With v2-sregTM, we obtain for MgNa₂SnTe₄ (I-4) (on the lattice of MgAg2SnTe4) a calculated band gap Eg of 1.79 eV.
With r2SCAN+rVV10, we obtain for ordered MgIn₀.₇₅Ga₀.₂₅ (P4/mmm) a calculated band gap Eg of 0.00 eV.
With HSE06, we obtain for ordered Cd₀.₇₅Zn₀.₂₅Te (Cm) a calculated band gap Eg of 1.59 eV.
With PBEsol+D3, we obtain for MgSO4 (Cmcm) (at 5 GPa) a calculated band gap Eg of 6.04 eV.
With r²SCAN, we obtain for RuPt2AuAl2 (P-4m2) (on the lattice of RuPt2CuAl2) a calculated band gap Eg of 0.00 eV.
With r²SCAN, we obtain for ordered InP₀.₈As₀.₂ (R3m) a calculated band gap Eg of 0.71 eV.
Calculations on Au₂CaSi₂ (I4/mmm) (on the lattice of CaAu2Ge2) with r2SCAN+rVV10 yield a calculated band gap Eg of 0.00 eV.
With HISS, we obtain for AlInN₇Sc₅ (R3m) a calculated band gap Eg of 2.17 eV.
Calculations on AsGaInP (P3m1) (+1.6% biaxial strain in the (10-10) plane) with GGA-PBEsol yield a calculated band gap Eg of 0.00 eV.
Calculations on Ni₂Ta (I4/mmm) with AM05 yield a calculated band gap Eg of 0.00 eV.
Calculations on Ti2NbAl5 (Pmm2) with HSE06 yield a calculated band gap Eg of 0.00 eV.
Calculations on PdPtSe₄ (P2₁/c) (+3% biaxial strain in the (001) plane) with HSE06 yield a calculated band gap Eg of 0.47 eV.
Calculations on Ag2ZnIn (Fmmm) with GGA-PBEsol yield a calculated band gap Eg of 0.00 eV.
With v2-sregTM, we obtain for C₃Ge₅ (Cm) a calculated band gap Eg of 0.00 eV.
Calculations on CuMn₂Pt₃ (P4/mmm) with PBEsol+SOC yield a calculated band gap Eg of 0.00 eV.
With DD-RSH-CAM+SOC, we obtain for Mg4SeTe3 (I-42m) (-0.8% biaxial strain in the (001) plane) a calculated band gap Eg of 3.43 eV.